## hydrogen-terminated Si₀.₅Ge₀.₅ (100)-(2×1) with singly capped dimer atoms, modified by adding 1.6 × 10¹⁴ cm⁻² of HF, recoil ejection of GeH2 from the surface, kick along the outward normal to the group GeH2 as a whole, which has 1 Ge-Ge and 1 Ge-Si bonds to the surface and whose Ge lies 1.34 Å below the highest atom, 1.22 nm² cell at 0 K
PBEsol on r²SCAN geometries results
remark: not checked against measurements
frozen-atom removal energy (to take neutral GeH2 far away with every atom frozen): 4.35 eV

## H-terminated Si(111) (one H per surface Si) after addition of 2.6 HF per nm², recoil ejection of H from the surface, primary knock-on atom H, 1.44 Å deeper than the outermost atom, 1 H–Si bond to the slab, directed along the normal toward vacuum, 1.15 nm² cell, 0 K
PBEsol on r²SCAN geometries results
remark: the same calculation in r2SCAN missed its lab check on differences between elements' cohesive energies
frozen-atom removal energy (to take neutral H far away with every atom frozen): 3.65 eV

## bare monoclinic HfO2(-111), recoil ejection of Hf from the surface, kick along the outward normal to the Hf atom, which has 6 Hf-O bonds to the surface and lies 0.91 Å below the highest atom, 1.31 nm² cell at 0 K
PBEsol on r²SCAN geometries results
remark: not checked against measurements
frozen-atom removal energy (to take neutral Hf far away with every atom frozen): 24.70 eV

## rearranged amorphous Si₃N₄ with F and NH, recoil ejection of SiF from the surface, entire SiF fragment knocked perpendicularly away from the surface, initially held by 3 Si–N bonds with its Si atom 1.49 Å lower than the highest atom, lateral cell area 1.16 nm², 0 K
HSE06 on r²SCAN geometries results
remark: not checked against measurements; a learned potential made the glass
frozen-atom removal energy (to take neutral SiF far away with every atom frozen): 12.41 eV